Relaxed structures from a DFT study of these cases:
- Hf in place of one Ni atom in the top plane of the ferromagnetic Ni(100) surface
- Hf in place of one Ni atom 1.7 Å below the ferromagnetic Ni(100) surface
- Hf in place of one Ni atom 3.4 Å below the ferromagnetic Ni(100) surface
- Hf in place of one Ni atom 5.2 Å below the ferromagnetic Ni(100) surface

They can include metastable forms, forms that only their symmetry keeps from distorting, and reference structures, such as a clean host or a free molecule. Many lattices were held, and may come from another functional. Learned potentials proposed many of the starting structures, and made any amorphous part.

A slab (1 Hf and 62 Ni atoms, net moment 35 μB), relaxed in rev-vdW-DF2 with the first 18 atoms held:
63
Lattice="7.4071 0 0 0 7.4071 0 0 0 24" pbc="T T F"
Ni 0 0 5.5
Ni 2.469 0 5.5
Ni 4.938 0 5.5
Ni 0 2.469 5.5
Ni 2.469 2.469 5.5
Ni 4.938 2.469 5.5
Ni 0 4.938 5.5
Ni 2.469 4.938 5.5
Ni 4.938 4.938 5.5
Ni 1.234 1.234 7.246
Ni 3.704 1.234 7.246
Ni 6.173 1.234 7.246
Ni 1.234 3.704 7.246
Ni 3.704 3.704 7.246
Ni 6.173 3.704 7.246
Ni 1.234 6.173 7.246
Ni 3.704 6.173 7.246
Ni 6.173 6.173 7.246
Ni 2.47 0 8.999
Ni 4.938 0 9.001
Ni 7.406 0 8.999
Ni 2.47 2.468 8.999
Ni 4.938 2.468 8.999
Ni 7.406 2.468 8.999
Ni 2.47 4.939 8.999
Ni 4.938 4.939 8.999
Ni 7.406 4.939 8.999
Ni 1.235 1.231 10.747
Ni 1.234 3.704 10.738
Ni 3.707 3.703 10.747
Ni 6.169 3.703 10.747
Ni 1.234 6.176 10.747
Ni 3.704 1.234 10.752
Ni 6.171 1.234 10.752
Ni 3.704 6.173 10.752
Ni 6.171 6.173 10.752
Ni 2.47 0 12.503
Ni 4.938 0 12.509
Ni 7.406 0 12.503
Ni 0.005 2.474 12.483
Ni 2.463 2.475 12.483
Ni 4.938 2.468 12.503
Ni 0.005 4.933 12.483
Ni 2.463 4.932 12.483
Ni 4.938 4.939 12.503
Ni 1.234 1.251 14.237
Ni 3.687 3.704 14.237
Ni 6.189 3.703 14.237
Ni 1.234 6.156 14.237
Ni 3.709 1.23 14.263
Ni 6.167 1.23 14.263
Ni 1.235 3.703 14.272
Ni 3.709 6.177 14.263
Ni 6.167 6.177 14.263
Ni 0.033 0 15.946
Ni 2.435 0 15.946
Ni 4.938 2.503 15.946
Ni 4.938 4.904 15.946
Ni 2.487 2.451 15.963
Ni 7.389 2.451 15.963
Ni 2.487 4.956 15.963
Ni 7.389 4.956 15.963
Hf 4.938 0 16.29

A slab (1 Hf and 62 Ni atoms, net moment 35.1 μB), relaxed in rev-vdW-DF2 with the first 18 atoms held:
63
Lattice="7.4071 0 0 0 7.4071 0 0 0 24" pbc="T T F"
Ni 0 0 5.5
Ni 2.469 0 5.5
Ni 4.938 0 5.5
Ni 0 2.469 5.5
Ni 2.469 2.469 5.5
Ni 4.938 2.469 5.5
Ni 0 4.938 5.5
Ni 2.469 4.938 5.5
Ni 4.938 4.938 5.5
Ni 1.234 1.234 7.246
Ni 3.704 1.234 7.246
Ni 6.173 1.234 7.246
Ni 1.234 3.704 7.246
Ni 3.704 3.704 7.246
Ni 6.173 3.704 7.246
Ni 1.234 6.173 7.246
Ni 3.704 6.173 7.246
Ni 6.173 6.173 7.246
Ni -0.001 -0.001 9.005
Ni 4.938 0 9.005
Ni 2.469 2.469 8.984
Ni 4.94 2.469 8.996
Ni 7.405 2.469 8.996
Ni 0 4.938 9.005
Ni 2.469 4.94 8.996
Ni 4.938 4.938 9.005
Ni 2.469 7.405 8.996
Ni 1.248 1.248 10.737
Ni 3.689 1.248 10.737
Ni 6.172 1.24 10.75
Ni 1.248 3.689 10.737
Ni 3.689 3.689 10.737
Ni 6.172 3.698 10.75
Ni 1.24 6.172 10.75
Ni 3.698 6.172 10.75
Ni 6.172 6.172 10.764
Ni 0.024 0.024 12.474
Ni 2.469 0.003 12.507
Ni 4.913 0.024 12.474
Ni 0.003 2.469 12.507
Ni 2.469 2.469 12.535
Ni 4.934 2.469 12.507
Ni 0.024 4.913 12.474
Ni 2.469 4.934 12.507
Ni 4.913 4.913 12.474
Ni 1.217 1.217 14.292
Ni 3.72 1.217 14.292
Ni 6.172 1.271 14.292
Ni 1.217 3.72 14.292
Ni 3.72 3.72 14.292
Ni 6.172 3.666 14.292
Ni 1.271 6.172 14.292
Ni 3.666 6.172 14.292
Hf 6.172 6.172 14.369
Ni 2.468 0.003 15.996
Ni 0.003 2.468 15.996
Ni 2.469 2.469 15.962
Ni 4.936 2.468 15.996
Ni 2.468 4.936 15.996
Ni 0.055 0.055 16.12
Ni 4.882 0.055 16.12
Ni 0.055 4.882 16.12
Ni 4.881 4.882 16.12

A slab (1 Hf and 62 Ni atoms, net moment 35 μB), relaxed in rev-vdW-DF2 with the first 18 atoms held:
63
Lattice="7.4071 0 0 0 7.4071 0 0 0 24" pbc="T T F"
Ni 0 0 5.5
Ni 2.469 0 5.5
Ni 4.938 0 5.5
Ni 0 2.469 5.5
Ni 2.469 2.469 5.5
Ni 4.938 2.469 5.5
Ni 0 4.938 5.5
Ni 2.469 4.938 5.5
Ni 4.938 4.938 5.5
Ni 1.234 1.234 7.246
Ni 3.704 1.234 7.246
Ni 6.173 1.234 7.246
Ni 1.234 3.704 7.246
Ni 3.704 3.704 7.246
Ni 6.173 3.704 7.246
Ni 1.234 6.173 7.246
Ni 3.704 6.173 7.246
Ni 6.173 6.173 7.246
Ni 0 0 9.022
Ni 2.476 0 9.001
Ni 4.931 0 9.001
Ni 0 2.476 9.001
Ni 2.482 2.482 8.987
Ni 4.925 2.482 8.987
Ni 0 4.931 9.001
Ni 2.482 4.925 8.987
Ni 4.925 4.925 8.987
Ni 1.268 1.268 10.725
Ni 6.139 1.268 10.725
Ni 1.268 6.139 10.725
Ni 6.139 6.139 10.725
Ni 3.703 1.24 10.766
Ni 1.24 3.704 10.766
Ni 3.704 3.704 10.783
Ni 6.167 3.704 10.766
Ni 3.703 6.167 10.766
Hf 0 0 12.548
Ni 2.509 0 12.553
Ni 4.898 0 12.553
Ni 0 2.509 12.553
Ni 2.462 2.462 12.552
Ni 4.945 2.462 12.552
Ni 0 4.898 12.553
Ni 2.462 4.945 12.552
Ni 4.945 4.945 12.552
Ni 3.704 3.704 14.329
Ni 3.703 1.242 14.35
Ni 1.27 1.27 14.389
Ni 6.137 1.27 14.389
Ni 1.241 3.704 14.35
Ni 6.166 3.704 14.35
Ni 1.27 6.137 14.389
Ni 6.137 6.137 14.389
Ni 3.703 6.166 14.35
Ni 0 0 16.011
Ni 2.48 0 16.055
Ni 4.927 0 16.055
Ni 0 2.48 16.055
Ni 2.49 2.49 16.079
Ni 4.917 2.49 16.079
Ni 0 4.927 16.055
Ni 2.49 4.917 16.079
Ni 4.917 4.917 16.079

A slab (1 Hf and 62 Ni atoms, net moment 35.1 μB), relaxed in rev-vdW-DF2 with the first 18 atoms held:
63
Lattice="7.4071 0 0 0 7.4071 0 0 0 24" pbc="T T F"
Ni 0 0 5.5
Ni 2.469 0 5.5
Ni 4.938 0 5.5
Ni 0 2.469 5.5
Ni 2.469 2.469 5.5
Ni 4.938 2.469 5.5
Ni 0 4.938 5.5
Ni 2.469 4.938 5.5
Ni 4.938 4.938 5.5
Ni 1.234 1.234 7.246
Ni 3.704 1.234 7.246
Ni 6.173 1.234 7.246
Ni 1.234 3.704 7.246
Ni 3.704 3.704 7.246
Ni 6.173 3.704 7.246
Ni 1.234 6.173 7.246
Ni 3.704 6.173 7.246
Ni 6.173 6.173 7.246
Ni 2.497 0.028 8.979
Ni 4.938 0.002 9.019
Ni 7.379 0.028 8.979
Ni 2.472 2.469 9.02
Ni 4.938 2.469 9.031
Ni 7.405 2.469 9.019
Ni 2.497 4.91 8.979
Ni 4.938 4.935 9.02
Ni 7.379 4.91 8.979
Ni 3.696 1.227 10.801
Ni 6.181 1.227 10.801
Ni 1.235 1.274 10.806
Ni 1.234 3.664 10.807
Ni 3.696 3.711 10.801
Ni 6.18 3.711 10.801
Hf 1.234 6.172 10.819
Ni 3.743 6.173 10.806
Ni 6.133 6.172 10.806
Ni 2.508 0.038 12.635
Ni 4.939 0.008 12.589
Ni 7.369 0.038 12.635
Ni 2.478 2.468 12.589
Ni 4.939 2.468 12.57
Ni 7.399 2.468 12.589
Ni 2.508 4.899 12.635
Ni 4.939 4.929 12.589
Ni 7.369 4.899 12.635
Ni 1.235 6.172 14.33
Ni 1.235 1.245 14.361
Ni 3.722 1.252 14.388
Ni 6.155 1.251 14.387
Ni 1.235 3.692 14.361
Ni 3.722 3.685 14.388
Ni 6.155 3.685 14.388
Ni 3.715 6.172 14.361
Ni 6.162 6.172 14.362
Ni 0.005 4.942 16.038
Ni 2.465 4.942 16.039
Ni 0.005 7.402 16.038
Ni 2.465 7.402 16.038
Ni 0.006 2.468 16.068
Ni 2.464 2.468 16.069
Ni 4.939 2.468 16.095
Ni 4.939 4.943 16.069
Ni 4.939 7.401 16.068
